Computed values

## monoclinic IGZO in P2/m, No. 10, nitrogen at an interstitial site, Ga and Zn ordered in rows, charge +2, spin 1/2, about Cs symmetry
HSE06 results
net unpaired spin on all gallium atoms combined: 0.00 electrons
net unpaired spin on all indium atoms combined: 0.01 electrons
net unpaired spin on all nitrogen atoms combined: 0.68 electrons
net unpaired spin on all oxygen atoms combined: 0.31 electrons
net unpaired spin on all zinc atoms combined: 0.01 electrons